Calculated properties

* alpha-quartz SiO2, As–Mg defect pair (As_Si–Mg_Si), most stable configuration of each charge state: DD-r2SCAN (remark: not checked against measurements) relaxation volume (charge -1, Fermi level at the valence band top) 12.9 Å³, relaxation volume (charge -1, Fermi level at the conduction band bottom) -7.8 Å³, slope of the formation energy with tensile biaxial strain in the (001) plane (charge -1, Fermi level at the valence band top) -66 meV/%, slope of the formation energy with tensile strain under uniaxial stress along [100] (charge -1, Fermi level at the valence band top, minimum over orientations) -52 meV/%, slope of the formation energy with tensile strain under uniaxial stress along [100] (charge -1, Fermi level at the valence band top, maximum over orientations) 13 meV/%
* ZnTe in F-43m, Sb on Zn's site, net spin 1 μB at charge +2 and 0 μB at charge +1: HSE06 + one-dimensional multiphonon theory (remark: other routes probably dominate; such values missed their lab check badly, and real capture can be far faster) direct multiphonon capture cross-section at 300 K (hole capture at charge +1) 1.2e-19 cm², direct multiphonon capture cross-section at 150 K (hole capture at charge +1) 5.5e-20 cm², direct multiphonon capture cross-section at 450 K (hole capture at charge +1) 1.6e-19 cm², direct multiphonon capture coefficient at 300 K (hole capture at charge +1) 1.7e-12 cm³/s, activation energy of the capture cross-section near 300 K (hole capture at charge +1) 0.02 eV
* amorphous In-Zn-O with In:Zn = 5:1, Zn atom (neighbours O at 1.95, 2.03 and 2.06 Å; H at 1.67 Å; nearest metal In at 3.01 Å; 1.67 Å from the defect) at an O vacancy holding two H (charge +2; as one H on metal and a hydroxyl; the missing O was bonded to 2 In and 1 Zn; nearest metals Zn at 1.8 Å, In at 2.2 Å, In at 2.5 Å, In at 3.4 Å and In at 3.4 Å): DFT (r2SCAN) (remark: not checked against measurements; a learned potential made the glass; without the cell's charged background, about 0.2 eV higher per unit of positive charge; with the core hole its sign may differ) initial-state Zn 1s binding-energy shift (relative to its element's mean in the defect-free film) 0.94 eV, initial-state Zn 1s binding-energy shift (relative to the same atom without the defect) 1.10 eV
* an adatom of Ni on free-standing monolayer SnSe (puckered): rev-vdW-DF2 (remark: the same atoms are lower as another defect; an unsure charge correction; such values missed their lab check) transition level above valence band (+2/+1) -0.14 eV, transition level below conduction band (+2/+1) 1.15 eV, transition level relative to the vacuum level (+2/+1) -4.68 eV
* IrO2 in No. 136, Pd interstitial defect: RPBE on r2SCAN geometries (remark: not checked against measurements) solution energy (against bulk Pd) 5.26 eV
* substitutional N on an O site near the amorphous Al2O3/amorphous In3GaZn2O8 interface, 2.4 Å deep in the a-In3GaZn2O8 layer measured from interface 1, bonded to 2 Ga and 1 Zn: TASK (remark: one site in one model; the glass itself may hold the carrier; the same calculation in HSE06 missed its lab check) transition level above valence band of amorphous In3GaZn2O8 (0/-1) 1.07 eV
* individual Co adatom on Cu(110) at +3% (tensile) in-plane biaxial strain: transition-state theory on r2SCAN+rVV10 (remark: not checked against measurements; the adatom is metastable, as it's lower once it enters or rearranges the surface; the prefactor is assumed, and may be tenfold off) rate per path of exchange with a surface atom (25 °C) 1.5e+06 s⁻¹, rate per path of exchange with a surface atom (100 °C) 2.6e+07 s⁻¹, rate per path of exchange with a surface atom (250 °C) 6.8e+08 s⁻¹, rate per path of exchange with a surface atom (400 °C) 4.2e+09 s⁻¹
* a single H adatom on monolayer MoSe2: transition-state theory on PBEsol with r2SCAN+rVV10's prefactor (remark: the same calculation in r2SCAN+rVV10 missed its lab check on barriers) rate per path of hopping in the easiest direction (25 °C) 0.00022 s⁻¹, rate per path of hopping in the easiest direction (100 °C) 0.55 s⁻¹, rate per path of hopping in the easiest direction (250 °C) 4300 s⁻¹, rate per path of hopping in the easiest direction (400 °C) 640000 s⁻¹
* Ti2AlC in No. 194, vacancy-mediated migration of Ca, Al-site substitutional–vacancy pair, vacancy also on the Al site: optB86b-vdW on r2SCAN geometries (remark: the same calculation in r2SCAN missed its lab check; a structure wasn't relaxed in its final electronic state; diffusion in real samples may be far faster) activation energy of diffusion with equilibrium vacancies (against bulk Al) 3.79 eV
* clean Pd(111), surface Pd atom (bonded to 9 Pd, and to Ti of the adsorbate; 0.1 Å above the adsorbate-free surface's top heavy atom) beside the adsorbed product of the step Ti(NMe2)4 → Ti(NMe2)3* + NMe2*, adsorbed at a surface density of 0.95 × 10¹⁴ per cm²: r2SCAN+rVV10 (remark: the product may have lower forms) shortest bond length Pd-Pd 2.73 Å, longest bond length Pd-Pd 2.83 Å, bond length Pd-Ti (to the adsorbate) 2.43 Å
* GaP in No. 216, recoiling P atom, primary knock-on atom with 4 bonds to Ga, given 17.2 eV of kinetic energy along [0.17 -1 0.01], 48° from head-on with a bonded neighbor, aimed 1.6 Å wide of the Ga atom 4.2 Å ahead, one 144-atom simulation at 0 K: r2SCAN molecular dynamics number of vacant Ga sites left 0.00, number of vacant P sites left 1, number of atoms left out of place (interstitial, shifted or on another element's site) 2, number of atoms that took a like atom's site 0.00, final distance of the struck atom from its site 6.0 Å
* monoclinic HfO2 in No. 14, C–Ta defect pair (C_O–Ta_Hf), charge +2, spin 1/2, on the O site with 3 Hf at a mean 2.08 Å, about C1 symmetry, nucleus: Hf with 7 O at 2.03 to 2.24 Å, 3.11 Å from the atom with the most spin: DD-PBE0 on HSE06 geometries net spin on the atom (in its Voronoi cell) 0.010 electrons
* Si, Bi–vacancy defect pair (Bi_Si–V_Si), most stable configuration of each charge state: DD-r2SCAN (remark: the spin is unsure) transition level above valence band (+1/0) 0.14 eV, pressure coefficient of the transition level's height above the valence band (+1/0) -1 meV/GPa, pressure coefficient of the transition level's depth below the conduction band (+1/0) -16 meV/GPa
* SiH3 adsorbed on Si-terminated Mo3Si(110) precovered with 3.0 CO per nm², 1.35 nm² cell: rev-vdW-DF2 shortest bond from adsorbate Si to surface Si 2.49 Å, shortest bond from adsorbate Si to surface Mo 2.50 Å, shortest bond from adsorbate H to surface Mo 1.80 Å, longest Si-H bond length within the adsorbate 1.77 Å
* N-covered Ru(10-10) at a coverage of 4.4 N atoms/nm², starting from the clean surface, 0.92 nm^2 surface supercell: r2SCAN+rVV10 (remark: r2SCAN+rVV10's magnetism here may be an artefact) mean Bader charge before the modification (surface Ru bonded to 1 N of the added atoms) -0.04 e, mean Bader charge after the modification (surface Ru bonded to 1 N of the added atoms) 0.27 e, mean length of the intact back bonds to Ru before the modification (surface Ru bonded to 1 N of the added atoms) 2.633 Å, mean length of the intact back bonds to Ru after the modification (surface Ru bonded to 1 N of the added atoms) 2.658 Å
* Ta segregated at the Σ9 (114)[1-10] symmetric tilt grain boundary in bcc W, most stable solute configuration, Γ = 1/0.85 atoms/nm²: DFT (r2SCAN) shortest Ta-W distance from the solute 2.73 Å, Bader charge of the Ta solute 1.05 e, Voronoi volume of the Ta solute 20.3 Å³
* AlN in the NaCl (B1) structure containing 12.5% gallium and 12.5% lanthanum on the metal sites, zero stress, one Al36Ga6La6N48 special quasirandom structure (SQS): r2SCAN+rVV10 effective coordination number of Al 4.7, mean bond length of Al 1.988 Å, effective coordination number of La 5.8, mean bond length of La 2.459 Å, effective coordination number of Ga 4.6, mean bond length of Ga 2.051 Å
* Cl substituting for Sc at the metastable form of the coincidence interface of Al3Sc(111) with N-terminated wurtzite AlN(000-1), substituting on the most compressed Sc site, one solute atom per 1.16 nm², matched at 4:13 surface cells, rotated by 13.9°, AlN strained by 3.2% and 3.2%: DFT (r2SCAN) (remark: not checked against measurements; an idealized interface, with no sites tried inside the AlN; the clean interface may be only metastable; the solute relaxes over 1 Å off that site) segregation energy from a substitutional site in bulk Al3Sc (negative if bound) -1.69 eV
* Al in Fm-3m, interstitial O at the 1/2⟨110⟩ 60° dislocation, Burgers vector 1/2⟨110⟩, line along ⟨110⟩, glide plane (111), one defect per 8.5 Å of line: DFT (PBEsol) distance from O to its nearest atom (at the core) 1.90 Å, Löwdin charge of O (at the core) -0.73 e, distance of its best site from the core's centre 2.0 Å, excess Voronoi volume of its best site in the clean core 5.5 %
* ferroelectric o-phase (Pca21) HfO2 (001) layer between two grounded Ti-terminated TiN (111) contacts, 8 cation planes thick, rock-salt TiN strained to fit the film, abrupt single-domain model, polarization counted from cubic fluorite, with 1/2 O removed and 1/2 N added for each outermost cation at its top interface, polarized away from the top interface: r2SCAN+rVV10 (remark: not checked against measurements; includes any change in the interface's reconstruction) energy change from the stoichiometric interface (relative to O2 and N2 at 0 K, uncorrected) 1.92 eV per O replaced
* amorphous Ga2O3, O atom (bonded to 3 Ga; 2.67 Å from the defect) at interstitial H (charge -1; as H on metal; nearest metals Ga at 1.6 Å, Ga at 1.8 Å, Ga at 2.8 Å, Ga at 2.9 Å and Ga at 3.0 Å): HSE06 on r2SCAN geometries (remark: such values missed their lab check; a learned potential made the glass; usually not the lowest form at this charge) quadrupole coupling C_Q of ¹⁷O 3.63 MHz
* N on O's site near the interface of amorphous HfO2 on amorphous InGa3Zn2O8, 2.3 Å into the amorphous InGa3Zn2O8 from interface 1, at a site bonded to 2 Ga + 1 In: hybrid DFT (HSE06) (remark: one site in one model; a metastable level; the glass itself may hold the carrier; includes a wider rearrangement of the stack; not converged with the cell's size; its depth differs with its charge; this method missed its lab check) transition level above valence band of amorphous InGa3Zn2O8 (+4/+3) 2.37 eV, transition level below conduction band of amorphous InGa3Zn2O8 (+4/+3) 0.49 eV, transition level above valence band of amorphous HfO2 (+4/+3) 1.88 eV, transition level below conduction band of amorphous HfO2 (+4/+3) 3.67 eV, transition level above valence band of amorphous InGa3Zn2O8 (+4/0) 2.31 eV
* 4H-SiC in P63mc, vanadium (V, which isn't a vacancy) on Si's site next to interstitial C, 4H polytype, charge +2, spin 1/2, on the quasi-cubic site of Si, about Cs symmetry, nucleus: Si with 4 C at 1.87 to 1.88 Å, 3.27 Å from the atom with the most spin, mean of 2 alike: PBEsol on HSE06 geometries (remark: the isotropic part lacks core polarization) isotropic ²⁹Si hyperfine coupling a -15.4 MHz, axial ²⁹Si hyperfine coupling b (A∥ = a + 2b) -1.56 MHz
* HfN in No. 225, vacancy-mediated migration of Ge, N-site substitutional–vacancy pair, vacancy also on the N site: PBEsol on r2SCAN geometries (remark: the same calculation in r2SCAN missed its lab check) activation energy of diffusion at a fixed vacancy concentration 3.49 eV
* vapor-phase ligand metathesis of SnH3(CH3) with AlH3 giving SnH4 and AlH2(CH3): PW6B95-D3(BJ)//ωB97X-D3(BJ) (remark: not checked against measurements) reaction enthalpy at 298 K -22.8 kJ/mol
* O-vacancy defect near the HfO2(100) (orthorhombic)/SiO2 (amorphous) interface, 5.8 Å into the orthorhombic HfO2 from interface 1, total charge 0, reaction: among the atoms of the O vacancy + H2, a step that breaks Hf-H and forms Hf-H and Hf-H: HISS (remark: one path at one site in one model; not checked against measurements) energy of the final state relative to the neutral site alone and H2 in the gas -1.34 eV
* one adsorbed niobium atom at a step with a triangular microfacet (B type) on the (111) surface of platinum: DFT (PBEsol) (remark: the same calculation in r2SCAN+rVV10 missed its lab check on metal adatoms; one such structure, met by chance) adsorption energy from the free atom, once it has entered or rearranged the surface -9.330 eV
* gas-phase Sn(CH3)Cl···Al(CH3)3 adduct formed prior to ligand exchange to Sn(CH3)2 and Al(CH3)2Cl, singlet spin state: ωB97X-D3(BJ) Sn-Cl distance (bond that the reaction breaks) 2.36 Å, Sn-Cl Mayer bond order (bond that the reaction breaks) 0.94, Al-C distance (bond that the reaction breaks) 2.04 Å, Al-C Mayer bond order (bond that the reaction breaks) 0.81, Sn-C distance (bond that the reaction forms) 2.75 Å, Sn-C Mayer bond order (bond that the reaction forms) 0.29
* (0001) surface of GaN with three quarters of the topmost gallium atoms capped by NH2 and the remainder by NH3, etch step *Ga + *NH2 + HI(g) → *Ga-I + NH3(g) (HI turning NH2 into NH3), 1.05 nm^2 surface supercell: transition-state theory on rev-vdW-DF2//r2SCAN+rVV10 (remark: not checked against measurements; a higher saddle may lie on the way; the polar slab has an unscreened field; the saddle covers only a later part of the step; the saddle may be that of another motion) log10 of the rate of crossing the barrier in s⁻¹ (from the gas at 1 Torr, per free site, 25 °C) -2.3, log10 of the rate of crossing the barrier in s⁻¹ (from the gas at 1 Torr, per free site, 250 °C) -0.9, log10 of the rate of crossing the barrier in s⁻¹ (from the gas at 1 Torr, per free site, 600 °C) -0.2, log10 of the rate constant of crossing the barrier in s⁻¹ (from the start of the path, 25 °C) -5.5, log10 of the rate constant of crossing the barrier in s⁻¹ (from the start of the path, 250 °C) 2.0, log10 of the rate constant of crossing the barrier in s⁻¹ (from the start of the path, 600 °C) 6.0
* beta-Si3N4 in P63/m, Hf on Si's site next to O on N's site, charge +1, on the N site with 3 Si at 1.73 Å: DFT (r2SCAN) Bader charge of Si (one atom 2.3 Å from the defect's centre) 3.10 e, Bader charge of Si (one atom 2.4 Å from the defect's centre) 3.11 e, Bader charge of N (one atom 2.4 Å from the defect's centre) -2.10 e, Bader charge of N (one atom 2.5 Å from the defect's centre) -2.30 e, Bader charge of N (mean over 2 atoms 2.6 Å from the defect's centre) -2.09 e, Bader charge of N (mean over 2 atoms 2.9 Å from the defect's centre) -2.31 e
* clean Ge(001)-(2×1), reaction SiH4(g) → SiH3* + H* (dissociative adsorption; SiH3 goes to the Ge atom and H to the B atom) at the two atoms of one dimer (bare Ge and bare B), periodic surface cell, 2.56 nm²: r2SCAN+rVV10 (remark: this method missed its lab check on barriers; a higher saddle may lie on the way; the saddle covers only a later part of the step) activation barrier (from the start of the path) 0.03 eV, transition-state energy (relative to the separated reactants) -0.53 eV
* the reaction MoBr* → Mo* + Br* on Mo/Si-terminated tetragonal MoSi2(110): r2SCAN+rVV10//rev-vdW-DF2 (remark: the same calculation in rev-vdW-DF2 missed its lab check; the saddle has no imaginary mode on a rigid slab) activation barrier from the adsorbed reactant 0.90 eV